First-principles data

Formula; Symmetry; System; Functional; Remark; Result
HfO2; Pca21; N on O's site next to interstitial H, charge -1, spin 1/2, on the O site with 3 Hf at a mean 2.10 Å, about C1 symmetry, nucleus: Hf with 6 O at 2.03 to 2.25 Å and 1 N at 2.17 Å, 3.53 Å from the atom with the most spin; DFT-HSE06; "this charge is never the stable one; the electron may be partly the host's own"; "N↑ − N↓ in the atom's Voronoi cell 0.004 electrons; d-orbital spin population in the atom's PAW sphere 0.003 electrons"
4H-SiC; -; point defect Nb(Si), 4H polytype, charge -1, spin 1, on the quasi-cubic site of Si, about C3v symmetry, nucleus: Si with 4 C at 1.84 to 1.92 Å, 2.9 Å from the atom with the most spin, mean of 3 alike; DD-PBE0 on HSE06 geometries; -; N↑ − N↓ in the atom's Voronoi cell 0.040 electrons